1. cubic ZnS(110)/ThO2(110) interface: r2SCAN+rVV10 work of separation W_sep 1.35 J/m², shortest interfacial contact distance 1.97 angstrom, dipole potential step across the interface 2.66 eV
2. V2B3(010)/SrHfO3(010) interface: r2SCAN+rVV10 (remark: this method failed a lab check: work of separation) work of separation W_sep 3.44 J/m²
3. TiAlN2(001) [rock salt (100)]/LiF(100) interface, coincidence cell 2: r2SCAN+rVV10 (remark: this method failed a lab check: work of separation) work of separation W_sep 0.391 J/m²
4. Ca(100)/YNi2(100) interface, coincidence cell 2: r2SCAN+rVV10 work of separation W_sep 1.85 J/m², shortest interfacial contact distance 2.57 angstrom, junction contact potential -1.14 eV